Calculated properties

trigonal KNa$_{3}$Te$_{2}$O$_{6}$ (P$\bar{3}$) was studied in r2SCAN meta-GGA (remark: doubtful: the cell and its end members may not have kept one structure), where its mixing energy relative to K$_{2}$TeO$_{3}$ and Na$_{2}$TeO$_{3}$ in the P$\bar{3}$ structure equals 29.92 meV atom⁻¹.